Formula  System  Theory  Remark  Outward translational energy of desorbed OH (estimated, 7.646 eV recoil) [eV]  Outward translational energy of desorbed OH (estimated, 9.163 eV recoil) [eV]
rearranged form of bare monoclinic HfO2(001), then modified (added HCl: 0.9 per nm²)  recoil ejection of OH from the surface, recoil group: whole OH, direction: outward normal, O-Hf bonds to surface: 2, depth of group's O below highest atom: 0.94 Å, cell: 1.06 nm², temperature: 0 K  r²SCAN molecular dynamics  not checked against measurements  0.15  2.04